First-principles data

PBEsol run on monoclinic SrTiO3 (P2_1/m) finished: mean electronic relative permittivity = 3.594, long-wavelength refractive index (mean over directions) = 1.896; vs expt.: SrTiO3 (Pm-3m): electronic permittivity 6.1 (from refractive index squared), refractive index 2.41 (visible light)
r2SCAN run on cubic MgRh2 (Fd-3m) finished: formation energy = -0.2 eV per atom
PBEsol run on rhombohedral ordered MgSe0.5Te0.5 (R-3m), at 1 GPa (remark: without LO-TO splitting) finished: highest zone-center phonon = 308 cm⁻¹
r2SCAN run on trigonal Ir2In3 (P-3m1) finished: formation energy = -0.2 eV per atom
PBEsol run on MnGaGe (P4/nmm), +0.75% shear strain between [110] and [001] finished: density of states within about 0.2 eV of the Fermi level = 0.644 states/eV per atom, spin polarisation near the Fermi level = -55.06 %, largest spin moment on one atom = 1.771 μB, energy relative to the unstrained cell = 0.208 meV/atom, shear stress = 0.615 GPa; vs expt.: unstrained MnGaGe (Cu2Sb type, P4/nmm): ordered moment 1.66 μB (for Mn, M(I) site)
LDA run on monoclinic ordered PbS0.75Te0.25 (C2/m) (remark: doubtful: it includes the strain energy of another functional's geometry) finished: formation energy = -0.5 eV per atom
LC-ωPBE run on cubic ordered Na2Se0.25S0.75 (Pm-3m) (remark: doubtful: it includes the strain energy of another functional's geometry) finished: energy of mixing from Na2Se and Na2S in the Fm-3m structure = 3.769 meV/atom
LC-ωPBE run on tetragonal AgCuAl2Se4 (I-4) finished: calculated band gap = 7.1 eV